Computed values

wurtzite GaN (P63mc), B on Ga's site next to Zn on Ga's site, charge 0, spin 1/2, about C1 symmetry, nucleus: Ga with 4 N at 1.92 to 1.94 Å, 1.93 Å from the atom with the most spin by r2SCAN on HSE06 geometries (remark: the isotropic part lacks core polarization; in a test radical the isotropic part was over 25% off the all-electron value) => gallium-69 contact hyperfine constant -108 MHz, anisotropic part (A∥ − a_iso)/2 of the ⁶⁹Ga hyperfine interaction -0.82 MHz
monoclinic Ga2O3, lithium-carbon pair (Li_{Ga}–C_{O}), charge +1, spin 1/2, on the Ga site with 6 O at a mean 2.00 Å and the O site with 4 Ga at a mean 2.01 Å, about Cs symmetry, nucleus: Ga with 4 O at 1.82 to 1.90 Å, 2.94 Å from the atom with the most spin, mean of 2 alike by PBEsol on HSE06 geometries (remark: this charge is never the stable one; the isotropic part lacks core polarization) => gallium-69 contact hyperfine constant 182 MHz, anisotropic part (A∥ − a_iso)/2 of the ⁶⁹Ga hyperfine interaction 6.83 MHz